First-principles data

- OH-terminated bixbyite Y2O3(111) with a bridging OH density of 3.1 nm⁻², C atom (in C5HF6O2; bonded to O and 2 C; one of 2 alike) of reacted hexafluoroacetylacetone (enol) (split into C5HF6O2 (on Y) and H (on O)), areal coverage of 0.52 per square nanometer: PBEsol ΔSCF on r2SCAN+rVV10 geometries (remark: not checked against measurements; other products may be lower; less sure, as electrons probably drifted into a level that the hole pulls down) core-level C 1s binding-energy shift (relative to C bonded to O and 2 C in gaseous Hhfac, a mean over 2 such atoms) -2.65 eV
- sphalerite-type CdTe, nearest-neighbor P_Te–P_Te pair, charge +2, C1 symmetry, local vibrational mode: the 2nd highest of 7 found about its light atoms, mainly a stretch of Cd-P: r²SCAN harmonic vibrational frequency 324 cm^-1, harmonic wavenumber for a supercell of 64 lattice sites with single-k-point sampling 325 cm^-1
- gas-phase dissociative ionization e⁻ + Sb(tBu)Cl2 → Sb(tBu)Cl + Cl⁺ + 2 e⁻: r2SCAN-D4//ωB97X-D3(BJ) (remark: not checked against measurements) thermodynamic threshold energy at 0 K 16.53 eV
- interstitial H near the interface of Al2O3 on cation-terminated In0.5Ga0.5As(001), 4.3 Å into the In0.5Ga0.5As from interface 1, the upper cation-terminated (001) face of In0.5Ga0.5As against Al2O3, bonded to 1 As at charge +1, bonded to 1 Ga at charge -1: HSE (remark: one site in one model; its depth differs with its charge) net magnetic moment (spin only) in charge state +1 0.00 μB, d(H–As), shortest bond of the H atom, q = +1 1.537 angstrom, atomic charge of H in the intrinsic atomic orbital basis, charge state +1 -0.03 e